Simulation summary

When the point defect I_S in a sheet of HfS₂ (hafnium disulfide) (substitution level 1/24) is calculated with MACE-MPA-0 (machine-learned potential), the energy of substitution is 0.4 eV.

When Ag substituting for Na in rock-salt NaF in Fm-3m (1 in 16) is calculated with GGA-PBE (remark: doubtful: it includes the strain energy of another functional's geometry), the energy of substitution is 3.7 eV.